Crystal & System & Functional & Remark & Result \\
\hline
Si(100)-(2×1):H with one H per dimer atom & reaction Si-H* + MoO2(acac)2 → Si-MoO2(acac)* + Hacac (MoO2(acac)2 = bis(acetylacetonato)dioxomolybdenum), 2.36 nm² cell & ωB97M-V//r2SCAN+rVV10 & not checked against measurements & ΔE, separated reactants → adsorbed products 0.16 eV; reaction energy to the fully separated products, referenced to the separated reactants 0.87 eV; desorption energy of the gaseous by-product 0.71 eV \\
OH-terminated amorphous HfO₂ (6.7 OH nm⁻²) & reaction O-H* + Hf(OiPr)4 → O-Hf(OiPr)3* + iPrOH (Hf(OiPr)4 = tetraisopropoxohafnium) at a full inhibitor layer of (dimethylamino)trimethylsilane (bound by SiMe3(NMe2) + H* → SiC3H9* + C2H7N; 2.5 per nm²), 1.19 nm² cell & rev-vdW-DF2//r2SCAN+rVV10 & not checked against measurements; a surface atom is drawn up, over an unknown barrier; one patch of a glass that a learned potential made & ΔE, separated reactants → adsorbed products -0.20 eV; reaction energy to the fully separated products, referenced to the separated reactants 0.37 eV \\
Ge(100)-(2×1):H with one H per dimer atom & reaction Ge-H* + SnCl4 → Ge-SnCl3* + HCl, 1.28 nm² cell & rev-vdW-DF2//r2SCAN+rVV10 & not checked against measurements & ΔE, separated reactants → adsorbed products -0.83 eV; desorption energy of the gaseous by-product 0.20 eV \\
bare (100) face of TiN & reaction [C4H7O2]* + MoO2Cl2 → Cl* + [C4H7O2]MoO2Cl* at a full inhibitor layer of butanoic acid (bound by nPrCOOH → C4H7O2* + ½ H2; 5.6 per nm²), 1.78 nm² cell & rev-vdW-DF2//r2SCAN+rVV10 & not checked against measurements; in the adsorbed product the ligand only bridges to the surface & ΔE, separated reactants → adsorbed products 0.72 eV \\